Ru(cyclo[CCHCHCHCH])(C2H5)(CO)2 adsorbed on Ru(10-15)
functional: rev-vdW-DF2
net Bader charge on the adsorbate: -1.46 e
work function change on adsorption (one adsorbate per 1.69 nm²): -0.43 eV
highest harmonic wavenumber of the adsorbate: 3084 cm-1

pyridine adsorbed on Mo(110), with half a layer of O in threefold hollows (2×1), coverage 0.89 per nm², intact
functional: r2SCAN+rVV10
net Bader charge on the adsorbate: 0.02 e
work function change on adsorption: -1.31 eV

bis(N,N'-diisopropylacetamidinato)iron adsorbed on hydroxylated α-Al2O3(0001), with 15.3 bridging OH per nm², non-dissociative adsorption, θ = 0.73 nm⁻²
functional: r2SCAN+rVV10
net Bader charge on the adsorbate: 0.02 e
vacuum level shift on adsorption: -0.19 eV
magnitude of the adsorbate's Hirshfeld spin moment: 3.96 μB

AlMe2(OiPr) adsorbed on amorphous SiO2 with 4.1 Si-CH3 per nm², coverage 0.69 per nm², intact
functional: r2SCAN+rVV10
remark: one small patch, and a learned potential made the glass
net Bader charge on the adsorbate: 0.05 e
vacuum level shift on adsorption: -0.06 eV

CHCHCHCHCHCO adsorbed on Rh(111)
functional: rev-vdW-DF2
net Bader charge on the adsorbate: -0.67 e
work function change on adsorption (one adsorbate per 1.01 nm²): -0.75 eV
highest harmonic wavenumber of the adsorbate: 3027 cm-1

aniline adsorbed on Si(100)-(2×1), with one Cl on each dimer atom, non-dissociative adsorption, θ = 0.85 nm⁻²
functional: r2SCAN+rVV10
net Bader charge on the adsorbate: 0.03 e
vacuum level shift on adsorption: 0.25 eV

AlEt3 adsorbed on bare Cu(111), non-dissociative adsorption, θ = 1.14 nm⁻²
functional: r2SCAN+rVV10
net Bader charge on the adsorbate: 0.19 e
work function change on adsorption: -0.65 eV

MoF6 adsorbate on non-crystalline HfO2 with an areal density of 6.7 OH groups per nm², non-dissociative adsorption, θ = 0.84 nm⁻²
functional: r2SCAN+rVV10
remark: partly dissociated, with a bond stretched by over 18%; one small patch, and a learned potential made the glass; a bond of the surface opens
net Bader charge on the adsorbate: -0.80 e
vacuum level shift on adsorption: 0.83 eV

CCH2CH2C adsorbed on Ir(211) already carrying 3.7 O adatoms per square nanometre, in-plane cell area 1.09 nm²
functional: rev-vdW-DF2
net Bader charge on the adsorbate: -0.36 e
work function change on adsorption: -0.57 eV
highest harmonic wavenumber of the adsorbate: 2992 cm-1

adsorbed WCl5 on bare W(110), non-dissociative adsorption, θ = 0.88 nm⁻²
functional: r2SCAN+rVV10
remark: at best metastable, as a reacted form is lower in r2SCAN+rVV10
net Bader charge on the adsorbate: -1.67 e
work function change on adsorption: 0.52 eV
magnitude of the adsorbate's Hirshfeld spin moment: 0.75 μB